compound; system; theory; remark; mean initial-state O 1s binding-energy shift (relative to the same atoms without the defect) [eV]
amorphous InGaZnO4; "13 O atoms (those within 4 Å of the defect) at an O vacancy holding one H (charge -1; as H on metal; the missing O was bonded to 2 In and 1 Ga; nearest metals In at 1.9 Å, In at 2.5 Å, Ga at 3.1 Å, Ga at 3.7 Å and Ga at 3.8 Å)"; r²SCAN; "not checked against measurements; a learned potential made the glass; it may ionize in a larger cell; metals trap two of the electrons, and in HSE06 such forms are almost never as stable as charge +1; without the cell's charged background, about 0.2 eV higher per unit of positive charge"; -0.05